First-principles data

1. CoNiSi₂ (space group #25), (110) facet, 8.6 Å film: PBEsol γ_surf 1.50 J m-2
2. hcp Hf, (101̄0) facet, 11.0 Å film: PBE (remark: doubtful: it includes the strain energy of another functional's geometry) γ_surf 1.87 J m-2
3. AuYS₂ (space group #156), (112̄0) facet, 11.0 Å film: PET-OMAD-S (machine-learned potential) (remark: doubtful: the cells may differ in a second way, such as a distortion that only some of them made, so their differences needn't come from the stated change) γ_surf 0.26 J m-2
4. hcp Cu (space group #194), (112̄0) facet, 7.7 Å film: LDA (remark: doubtful: it includes the strain energy of another functional's geometry) γ_surf 2.06 J m-2; vs measured: Cu (Fm-3m): mean surface energy = 1.72 J/m² (polycrystal)
5. ε-TaN (space group #189), (101̄0) facet, 12.0 Å film: PBE (remark: doubtful: it includes the strain energy of another functional's geometry) γ_surf 2.88 J m-2
6. Ge₃SSeTe (space group #156), (112̄0) facet, 4.0 Å film: PBEsol γ_surf 0.25 J m-2
7. face-centered cubic Co, (001) facet, 19.4 Å film: PBEsol (remark: doubtful: it includes the strain energy of another functional's geometry) γ_surf 2.97 J m-2; vs measured: Co (Fm-3m): mean surface energy = 2.282 J/m² (high temperature, near melting point)
8. Si₂GeN₄ (space group #11), (010) facet, 5.9 Å film: PBEsol γ_surf 2.53 J m-2
9. HfRuTiN₃ (space group #44), (010) facet, 8.3 Å film: rev-vdW-DF2 (remark: doubtful: it includes the strain energy of another functional's geometry) γ_surf 1.55 J m-2
10. ReSTe (space group F-43m), (001) surface, 15.1 Å film: PBEsol γ_surf 0.65 J m-2
11. ZnSnO₃ (space group #12), (001) facet, 17.4 Å film: PBE (remark: doubtful: it includes the strain energy of another functional's geometry) γ_surf 0.66 J m-2
12. HfGa (space group #187), (112̄0) facet, 7.8 Å film: PBEsol (remark: doubtful: it includes the strain energy of another functional's geometry) γ_surf 1.50 J m-2
13. CoCu (space group #187), (112̄0) facet, 8.6 Å film: MEAM (force field) γ_surf 1.69 J m-2
14. CoFe (space group #65), (100) facet, 8.3 Å film: PBE (remark: doubtful: it includes the strain energy of another functional's geometry) γ_surf 2.78 J m-2
15. In₂GaAsSb₂ (space group #44), (010) facet, 13.5 Å film: PET-OMat-S (machine-learned potential) γ_surf 0.36 J m-2
16. Mg (space group #225), (311) facet, 9.5 Å film: r²SCAN γ_surf 0.81 J m-2; vs measured: Mg (P63/mmc): mean surface energy = 0.79 J/m²
17. SnPbSTe (space group #8), (010) facet, 4.4 Å film: r²SCAN (remark: doubtful: it includes the strain energy of another functional's geometry) γ_surf 0.17 J m-2
18. rock-salt NbC (space group #225), (001) facet, 6.7 Å film: LDA (remark: doubtful: it includes the strain energy of another functional's geometry) γ_surf 1.89 J m-2; vs measured: NbC (Fm-3m): mean surface energy = 2.35 J/m²
19. AuInO₂ (space group #166), (101̄0) facet, 5.7 Å film: PBEsol γ_surf 1.28 J m-2
20. SrMg2Bi2 (space group P-3m1), (11-20) surface, 4.8 Å film: PET-OMAD-S (machine-learned potential) γ_surf 0.50 J m-2
21. Pt2Al3 (space group P-3m1), (10-10) surface, 7.3 Å film: PET-OMAD-S (machine-learned potential) γ_surf 2.04 J m-2
22. AlCu (space group #187), (112̄0) facet, 8.3 Å film: r²SCAN (remark: doubtful: the k-mesh, or the interpolation on it, may be too coarse) γ_surf 1.24 J m-2
23. ordered AlAs₀.₅Sb₀.₅ (space group #156), (112̄0) facet, 8.4 Å film: r²SCAN γ_surf 0.59 J m-2
24. hexagonal close-packed Ag, (0001) facet, 16.4 Å film: SCC-DFTB (tight binding) γ_surf 1.07 J m-2; vs measured: Ag (Fm-3m): mean surface energy = 1.12 J/m² (at the melting point)